Calculated properties

We ran SG4 on Rh4Ni [I4/m, #87] (at 2.5 gigapascals) and found that its theoretical band-gap energy is 0.00 eV. We ran hybrid DFT (HSE06) on ordered Sn0.25Si0.75 [Cmcm, #63] (in the unit cell of GeSi3) and found that its theoretical band-gap energy is 0.63 eV. We ran DFT (r2SCAN) on RuIn3 [P42/mnm, #136] and found that its theoretical band-gap energy is 0.38 eV. We ran WC on AgNa2LaI6 [R3] (on the lattice of KNa2LaI6) and found that its theoretical band-gap energy is 3.00 eV. We ran optB86b-vdW on β-barium hexafluorozirconate (biaxial ε∥ = +3%, (001) plane) and found that its theoretical band-gap energy is 6.46 eV. We ran rev-vdW-DF2 on ordered Cd0.25Hg0.75S0.25Se0.25Te0.5 [Cm, #8] and found that its theoretical band-gap energy is 0.00 eV. When YLu3O8 [Cm] is calculated with DFT-PBEsol, the theoretical band-gap energy is 3.70 eV. We ran hybrid DFT (HSE06) on Cd3HgS4 [R3m] and found that its theoretical band-gap energy is 1.46 eV. When Ga2At3 [I41/amd, #141] is calculated with HSE03, the theoretical band-gap energy is 0.00 eV. When wurtzite-kesterite silver zinc tin sulfide is calculated with hybrid DFT (HSE06), the theoretical band-gap energy is 1.82 eV. We ran HISS+SOC on Sc2BaSnO6 [R3] (on the lattice of Sc2PbSnO6) and found that its theoretical band-gap energy is 5.53 eV. When BeZn4SeTe4 [Imm2, #44] (biaxial ε∥ = -0.75%, (001) plane) is calculated with hybrid DFT (HSE06), the theoretical band-gap energy is 2.30 eV.